{"compound": "Mo(110) with adsorbed SiF4", "method": "rev-vdW-DF2", "remark": "this method missed its lab check on binding energies", "Gibbs adsorption energy within the harmonic approximation at 200 °C and 10 Pa [eV]": 0.85, "Gibbs adsorption energy within the harmonic approximation at 300 °C and 10 Pa [eV]": 1.05, "Gibbs adsorption energy within the harmonic approximation at 400 °C and 10 Pa [eV]": 1.26}
{"compound": "Ru(C6H6)(chd) adsorbed on Ru(10-11)", "system": "chd: 1,3-cyclohexadiene", "method": "rev-vdW-DF2", "remark": "this method missed its lab check on binding energies", "Gibbs adsorption energy within the harmonic approximation at 200 °C and 10 Pa [eV]": -0.58, "Gibbs adsorption energy within the harmonic approximation at 300 °C and 10 Pa [eV]": -0.30, "Gibbs adsorption energy within the harmonic approximation at 400 °C and 10 Pa [eV]": -0.01}